Computed values

## W (space group Im-3m), Os on W's site at the ⟨100⟩ edge dislocation, Burgers vector ⟨100⟩, line along ⟨011⟩, glide plane (011), one defect per 8.9 Å of line
PBEsol results
nearest-neighbor distance of Os in the bulk: 2.74 Å
q_Löwdin(Os), bulk: 0.26 e

## dissociation of adsorbed NbCl5 into NbCl4* and Cl* on Si-terminated NbSi2(10-12) bearing 6.5 CH3 per nm², simulation cell of 1.53 nm² in the surface plane
RPBE//rev-vdW-DF2 results
remark: the surface itself rearranges; the layer rearranges into a higher form than its reference, and a lower one may exist; may include a further rebuilding of the surface; getting through the layer probably has a higher barrier
TS energy vs. gas-phase reactant: 3.06 eV

## reaction MoCl5* + Si* → MoCl4* + SiCl* on Mo(321) precovered with 5.4 Si per nm², simulation cell of 1.11 nm² in the surface plane
r2SCAN+rVV10//rev-vdW-DF2 results
remark: the same calculation in rev-vdW-DF2 missed its lab check on clean surfaces' barriers; an adsorbed state may be short-lived; it may split as it lands; a lower minimum lies just before the saddle; the top lies below the separated reactants or products
activation energy E_a (reference: reactants adsorbed separately): -0.11 eV

## dissociation of adsorbed SiH2Cl2 into SiH2Cl* and Cl* on Si-terminated CoSi2(111) bearing 3.6 CO per nm², simulation cell of 1.12 nm² in the surface plane
RPBE//rev-vdW-DF2 results
remark: the reactant is unbound in this method, so this means little
forward activation barrier from the adsorbed reactant: 1.08 eV

## amorphous InZnO_x (In/Zn = 1/2), O atom (bonded to 2 In and 2 Zn; to 1 In and 2 Zn without the defect; 2.60 Å from the defect) at an O vacancy holding two H (charge 0; as two H on metals; the missing O was bonded to 2 In and 2 Zn; nearest metals In at 2.1 Å, Zn at 2.2 Å, Zn at 2.4 Å, In at 2.8 Å and Zn at 3.0 Å)
HSE06 on r2SCAN geometries results
remark: such values missed their lab check; a learned potential made the glass; includes a lasting rearrangement of the glass
¹⁷O quadrupolar coupling constant C_Q: 2.75 MHz

## orthorhombic GeSe, Cu_i defect, Δμ_i = 0 for all elements, relative to the elemental phases
HSE06 results
remark: a lower state may be missing; not checked against measurements
formation energy E_f of the defect with charge +1 for a Fermi level at the top of the valence band: -0.07 eV

## Si3H8* + Cl* → SiH3SiH2SiH2* + HCl* reaction on Co/Si-terminated CoSi(100) predosed to 8.5 Cl per nm², simulation cell of 1.17 nm² in the surface plane
harmonic transition-state theory on RPBE//rev-vdW-DF2 results
remark: the surface itself rearranges; the layer rearranges into a higher form than its reference, and a lower one may exist; the barrier may be too high, as the path starts above the reactants' lowest state
log10 of the site-normalized backward rate constant in s⁻¹ at unit coverages, 300 °C: -8.6

## reaction Ni(CH2CHCH2)(Cp)* → Ni(CH2CHCH2)* + (Cp)* on Ni/Si-terminated NiSi(111) precovered with 1.7 CH2CHCH2 per nm², simulation cell of 1.16 nm² in the surface plane
harmonic transition-state theory on RPBE//rev-vdW-DF2 results
remark: no saddle, and the path may rise further; may be too fast, as any rise to the separated fragments isn't counted
log10 k_fwd (s⁻¹) at 200 °C: 7.0
log10 k_fwd (s⁻¹) at 300 °C: 7.8
log10 k_fwd (s⁻¹) at 400 °C: 8.4
log10 of the unblocked reaction probability per gas-surface encounter at 300 °C (no blocking by the layer): -8.0

## quartz (SiO2) (space group P3221), nearest-neighbor S_O–V_O pair, charge -1, spin 1/2, about C1 symmetry, nucleus: Si with 4 O at 1.58 to 1.62 Å, 5.18 Å from the atom with the most spin
PBEsol on HSE06 geometries results
remark: a lower, rearranged state exists; the isotropic part lacks core polarization
isotropic HFCC of ²⁹Si: -21.6 MHz
axial component b of the ²⁹Si hyperfine tensor (A∥ = a + 2b): -1.31 MHz

## cubic AlRh (space group Pm-3m), tensile axis ∥ [100], all other σ_ij = 0
r2SCAN results
remark: past the first instability in r2SCAN
frequency of the softest non-translational phonon mode in a small supercell under 27.5% tensile strain (negative values denote imaginary modes): -0.99 THz
frequency of the softest non-translational phonon mode in a small supercell under 30% tensile strain (negative values denote imaginary modes): -1.91 THz
frequency of the softest non-translational phonon mode in a small supercell under 47.5% tensile strain (negative values denote imaginary modes): -4.30 THz

## amorphous InGaZnO_x (In/Ga/Zn molar ratio 2/3/1), O atom (bonded to 1 In and 2 Ga at 1.83 to 2.16 Å), melt-quench model no. 5, without defects
r2SCAN with semicore states results
remark: such values missed their lab check; a learned potential made the glass
¹⁷O quadrupolar coupling constant C_Q: 4.54 MHz

## amorphous InGaZnO_x (In/Ga/Zn molar ratio 1/3/2), O atom (neighbours Ga at 1.93 Å (which has 5 O), Ga at 1.99 Å (5 O), Ga at 2.03 Å (4 O), In at 2.28 Å (5 O); 2.35 Å from the defect) at an O vacancy (charge 0; the missing O was bonded to 1 In and 2 Ga; nearest metals Ga at 1.6 Å, Ga at 1.8 Å, In at 2.5 Å, Ga at 3.0 Å and Zn at 3.2 Å), broadening width 1 eV, energies corrected to reproduce the experimental peak in ZnO
LAK with a full core hole on r2SCAN geometries results
remark: not checked against measurements; a learned potential made the glass
peak absorption cross section at the oxygen K edge (1st peak out of 2): 1.10 Mb
oxygen K-edge photoabsorption cross section at peak 2 of 2: 0.69 Mb

## amorphous InGaO_x (In/Ga = 1/2), Ga atom (bonded to 4 O; 3.11 Å from the defect) at interstitial H (charge +1; as a hydroxyl; nearest metals Ga at 2.4 Å, In at 2.6 Å, In at 2.7 Å, In at 2.9 Å and Ga at 3.1 Å)
LAK on r2SCAN geometries results
remark: such values missed their lab check; a learned potential made the glass
C_Q(⁷¹Ga): -24.2 MHz

## Al4Sb3As (space group P-43m), Ga on Al's site, an ordered alloy
HSE06 results
only thermodynamically stable charge state: 0.00 e

## pristine monoclinic ZrO2(-111), Sn atom (bonded to 4 N, and to 2 O of the surface) of intact adsorbed Sn(NMe2)4, surface concentration Γ = 0.75 nm⁻²
HSE06 ΔSCF on r2SCAN+rVV10 geometries results
remark: not checked against measurements
Sn 3d5/2 core-level shift vs. Sn bonded to 4 N in gas-phase tetrakis(dimethylamido)tin: -0.56 eV

## inward diffusion of N at the Al-terminated Al3Ti(110) surface, 1.4 N atoms/nm², from its most stable site up to 2.15 Å deep to that 2.15 to 5 Å deep
rev-vdW-DF2 + harmonic transition-state theory results
remark: not checked against measurements
lg(k/s⁻¹) at 200 °C: -3.9
lg(k/s⁻¹) at 300 °C: -1.0
lg(k/s⁻¹) at 400 °C: 1.1

## gas-phase dissociation GeH3(hmds)⁻ → GeH2(hmds) + H⁻, hmds: bis(trimethylsilyl)amido
ωB97M-V//ωB97X-D3(BJ) results
remark: not checked against measurements; the ion is at best metastable
dissociation energy (T = 0 K): 2.19 eV

## pristine In0.5Ga0.5As(110), recoil ejection of In from the surface, In recoil at polar 50° from the outward normal, random open azimuth, In 0.71 Å below the topmost atom with 3 bonds to surface As atoms, 1.46 nm² slab cell, 0 K
r2SCAN results
mean length of its In–As bonds with the surface prior to the kick: 2.60 Å
pre-recoil Bader charge Q_B of the In that receives the kick: 0.72 e
mean Bader charge ⟨q_As⟩ of its bonding partners before the recoil: -0.68 e

## gaseous Sc(OH)(OEt)2, name: diethoxo(hydroxo)scandium
G0W0@ωB97X-D3(BJ)//ωB97X-D3(BJ) results
remark: not checked against measurements
binding energy of occupied level 7, counted from the highest, with levels of like energy grouped: 15.2 eV
binding energy of occupied level 8, counted from the highest, with levels of like energy grouped: 15.5 eV
binding energy of occupied level 9, counted from the highest, with levels of like energy grouped: 15.8 eV
binding energy of occupied level 10, counted from the highest, with levels of like energy grouped: 15.9 eV
binding energy of occupied level 11, counted from the highest, with levels of like energy grouped: 19.9 eV
binding energy of occupied level 12, counted from the highest, with levels of like energy grouped: 23.6 eV

## planar-constrained hexagonal h-ZnO with 25% of the cations replaced by Ca, in-plane lattice fixed to that of wurtzite (0001) at +2% biaxial strain, one Zn36Ca12O48 special quasirandom structure
r2SCAN results
remark: not checked against measurements
energy relative to the wz film: 98.3 meV per formula unit

## aqueous-phase Ge–H bond breaking induced by NH2O⁻ in the GeH2(SiH3)–H cluster representing SiGe, extra explicit waters: 3, etchant: 1 M, mechanism: associative
ωB97M-V/C-PCM//B3LYP-D4 results
remark: this method missed its lab check; in ωB97M-V/SMD it lies below a neighboring minimum, so is no barrier from that side
Gibbs free energy of the first transition state (Ge-O bond formation) relative to the separated reactants at 25 °C: 88.1 kJ/mol

## Ga3AlP4 (space group P-43m), interstitial Fe, an ordered alloy, with the pure elements as reservoirs
rev-vdW-DF2 with HSE06 band edges results
remark: a lower state may be missing; not checked against measurements
defect formation energy at mid-gap: 2.51 eV
most stable charge state with the Fermi level at midgap: 1 e

## orthorhombic Rh2Si (space group Pnma), Co2Si structure with b < a < c, under uniaxial tensile stress in the [010] direction
r2SCAN results
remark: past the first instability in r2SCAN
transverse strain perpendicular to the loading direction and to [100] at 12.5% tensile strain: -3.7 %
transverse strain perpendicular to the loading direction and to [100] at 15% tensile strain: -4.5 %
transverse strain perpendicular to the loading direction and to [100] at 17.5% tensile strain: -5.3 %
transverse strain perpendicular to the loading direction and to [100] at 18.2% tensile strain: -5.6 %
transverse strain perpendicular to the loading direction and to [100] at 18.8% tensile strain: -5.9 %
transverse strain perpendicular to the loading direction and to [100] at 19.4% tensile strain: -6.2 %

## oxygen vacancy near the Al2SiO5/GaN(0001) interface, 3.0 Å into the amorphous Al2SiO5 from interface 1, the Ga face, (0001), of GaN against Al2SiO5, total charge 0, reaction: the O vacancy + H2 → 2 H on its cations
RPBE + transition-state theory with a kT/h prefactor results
remark: one path at one site in one model; may include a change elsewhere in the stack; not checked against measurements
log10(k_f/s⁻¹) with zero-point energy correction at 125 °C: 1.3
log10(k_f/s⁻¹) with zero-point energy correction at 400 °C: 6.3
log10(k_reverse [s⁻¹]) at 125 °C, incl. ZPE: -2.8
log10(k_reverse [s⁻¹]) at 400 °C, incl. ZPE: 3.9

## NaCl-type GaN with 8.33% Be and 8.33% Sn substitution on the cation sublattice, zero external stress, random alloy modelled by one Ga40Be4Sn4N48 SQS
PBEsol results
remark: the same calculation in r2SCAN+rVV10 missed its lab check
ΔE vs. wurtzite (B4): 772.0 meV per formula unit

## the reaction HCHO* → CH2* + O* on Ir(111) precovered with 1.9 (Cp) per nm², 1.61 nm² cell
RPBE//rev-vdW-DF2 results
remark: not checked against measurements; an adsorbed state may be short-lived; the layer has a lower arrangement that the search missed
energy of reaction with all species adsorbed separately: -0.03 eV

## bare Ta(110) slab, surface Ta atom (bonded to 10 Ta, and to N of the adsorbate; 0.2 Å above the adsorbate-free surface's top heavy atom; one of 2 alike) beside reacted N2O (split into N2 (on Ta) and O (on Ta)), surface concentration Γ = 0.81 nm⁻²
r2SCAN ΔSCF on r2SCAN+rVV10 geometries results
remark: other products may be lower
Ta 4f7/2 core-level binding energy (CLBE, Fermi-level reference, aligned to one measured peak): 22.49 eV
Ta 4f7/2 binding energy shift relative to the substrate peak: 0.92 eV
ΔBE_initial(Ta 4f7/2) vs. substrate peak: 0.97 eV
final-state relaxation term in BE(Ta 4f7/2) − BE(substrate Ta 4f7/2): -0.05 eV

## O3 adsorbate on β-phase Si3N4(0001) with 6.0 Si-H and 6.0 NH nm⁻², coverage 0.67 per nm², reacted: split into OH (with H from the surface, on Si), O (on Si) and O (on N), 2 O-O bonds opened
RPBE-D3//r2SCAN+rVV10 results
remark: not checked against measurements; other products may be lower
reaction energy for chemisorption from the gas, with reaction at the surface (negative = exothermic): -3.82 eV

## one Zr atom on freestanding single-layer graphene hosting a DV(555-777) defect
r2SCAN+rVV10 results
remark: this method missed its lab check
penetration transition-state energy vs. free atom: -0.07 eV
energy change on moving one Zr atom from the bulk to the transition state for crossing the sheet: 5.89 eV
energy relative to an adatom on the pristine sheet at the transition state for passing through: 1.80 eV

## bare AlN(10-10) surface, ordered monolayer of the alcohol C8H18O (R-OH → RO* + H*, R = octyl, H* on a surface anion)
r2SCAN+rVV10 on rev-vdW-DF2 geometries results
remark: not checked against measurements; a small difference, which magnifies errors
grafting energy per additional molecule between grafting densities of 2.59 and 3.24 nm⁻² (negative = favourable): -3.9 eV
grafting energy per additional molecule between grafting densities of 3.24 and 4.32 nm⁻² (negative = favourable): -3.9 eV

## 3C-SiC (space group F-43m), interstitial N, charge +1, 2 unpaired electrons, no free-carrier scattering, 1e20 defects/cm³
PBEsol (partly with r2SCAN force constants) + T-matrix and Boltzmann transport results
remark: the same calculation in r2SCAN missed its lab check on dopants that give free carriers; the defect's scattering is probably a little low; leaves out scattering by the defect's spin or reorientation; may not be converged in the phonon mesh; from a small supercell, whose images affect the defect strongly
drop in κ_lat at T = 300 K: 55 %
defect-induced thermal resistivity at 300 K: 2.5 m K/kW

## bilayer of a-HfO2 on top of a-InGa3Zn2O8, Hf atom (bonded to 6 O at 2.00 to 2.25 Å; 2.6 Å from the defect's centre; 0.1 Å into the amorphous HfO2 from the interface) at an O vacancy (charge +2; 2.0 Å into the amorphous HfO2 from the interface) in a stack
HSE06 ΔSCF results
remark: atoms' shifts narrowly missed their lab check; one small model of the interface; the frozen core made Hf's shifts 21% too large in test molecules
core-level shift (CLS) of Hf 4f from its mean binding energy inside the pristine (defect-free) amorphous HfO2: 0.61 eV